First-principles data

transition-state theory on rev-vdW-DF2//r2SCAN+rVV10 (no better than guessing on published processes) run on bare TiN(100) versus amorphous SiO2 with 4.1 OH per nm², initial uptake of HfCl4 after the inhibitor butanal (100 Pa; a layer with a one-molecule gap in each cell wherever it stays), precursor at 10 Pa (remark: this method missed its lab check on sticking probabilities; first steps on ideal surfaces, not a film's selectivity; one patch of a glass that a learned potential made; the limits are for a further step that takes 1 s or no time; the slab has a lower form; this approach missed its lab check on selectivity; uptake on TiN(100) is rough) finished: lower limit of log10 of the uptake rate on TiN(100) over that on SiO2 (350 °C) = -4.3, upper limit of log10 of the uptake rate on TiN(100) over that on SiO2 (350 °C) = -3.3